Computed values

compound; space group; theory; remark; mixing enthalpy with respect to C2/m Ba5SnS6 and C2/m Pb5SnS6 [meV per atom]
Ba2Pb3S6Sn; C2; LDA; doubtful: it includes the strain energy of another functional's geometry; 4.647